DFT results

formula, space group, system, functional, remark, result
Y9Cu2Pd22Au3, P1, middle pair, SG4, -, density of states within about 0.4 eV of the Fermi energy 0.461 states/eV per atom
TlO4Br, Pnma, "(001) face, 7.6 Å slab", DFT (r2SCAN), -, nearest-neighbor distance averaged over all atoms 1.833 Å; slab thickness d between the centres of the outermost atoms 6.858 Å; separation of the closest pair of atoms 1.618 Å
RuGeSi, P4/nmm, -, DFT (PBEsol), -, cell volume per atom 15.0 A^3/atom
In5GaAs2Sb4, Cm, "Sn_{In} center (site 2 of 5), 1/15 substitution", DFT (r2SCAN), -, theoretical ε(lowest unoccupied) − ε(highest occupied) 0.000 eV
BiSbP2Te6, Cm, -, rev-vdW-DF2, -, mixing enthalpy with respect to C2/m SbPTe3 and C2/m BiPTe3 0.669 meV atom⁻¹
Sr2Ca, I4/mmm, -, DFT (r2SCAN), doubtful, average Fermi velocity 3.472 10⁵ m/s
Ag3As2O8, P-1, "neutral V_{O} center (site 1 of 4), 26-atom supercell", r²SCAN+D3(BJ)-ATM, -, density of states within about 0.4 eV of the Fermi energy 0.324 states/eV per atom
Cs4TlCl5, I4, -, DFT (r2SCAN), doubtful, electron effective mass m* 0.90 m0